## tetragonal SiGeO4 [I-4, #82]
LMBJ results
mean electron effective mass: 0.75 electron masses

## C12H12N2Te2 [P-1], +3% uniaxial strain along [001], other dimensions held
HSE06+D3(BJ) results
mean electron effective mass: 1.11 electron masses

## cubic Cs6TeSO8F2 [F-43m, #216], (111) plane strained biaxially by -1.5%
HSE results
mean electron effective mass: 0.75 electron masses

## scheelite-type strontium tungstate, uniaxial strain ε = +3% along [110]
AK13 results
mean electron effective mass: 4.18 electron masses

## hexagonal zinc telluride [P6_3mc, #186], (10-10) plane strained biaxially by -0.8%
r²SCAN results
mean electron effective mass: 0.12 electron masses
lab value: unstrained ZnTe (F-43m): electron mass = 0.124 m_e (conduction band edge)

## monoclinic Pb2ZnSn3S6 [C2/m, #12]
HSE results
mean electron effective mass: 0.17 electron masses

## tetragonal Li2BaSiO4 (lithium barium orthosilicate) [I-42m, #121], (100) plane strained biaxially by +1%
r²SCAN results
mean electron effective mass: 0.53 electron masses

## hexagonal NaGaSbH [P6_3mc, #186]
GGA-PBEsol results
mean electron effective mass: 0.30 electron masses

## tetragonal MgSnO3 (magnesium metastannate) [P4mm, #99]
rev-vdW-DF2 results
mean electron effective mass: 0.21 electron masses

## monoclinic SnGa4S7 [Pc, #7], (001) plane strained biaxially by -2%
r²SCAN results
remark: doubtful
mean electron effective mass: 0.57 electron masses

## monoclinic Al2SeSCl2 [Pm, #6], uniaxial strain ε = +2.4% along [010]
TASK results
remark: doubtful
mean electron effective mass: 0.46 electron masses

## tetragonal K3RbCl8F4 [I4/mmm, #139]
r²SCAN results
mean electron effective mass: 0.56 electron masses

## tetragonal MgLi2GeS4 [I-42m, #121]
GGA-PBEsol results
remark: doubtful
mean electron effective mass: 0.57 electron masses

## 1T-hafnium diselenide [P-3m1, #164], uniaxial strain ε = +3% along [1-100]
r²SCAN+rVV10 results
mean electron effective mass: 0.48 electron masses

## monoclinic C6H14N2 [P2_1/c, #14], (001) plane strained biaxially by +1.5%
r²SCAN+D3(BJ) results
mean electron effective mass: 1.34 electron masses

## orthorhombic Ba5SSe4 [Immm, #71]
MGGAC results
remark: doubtful
mean electron effective mass: 0.43 electron masses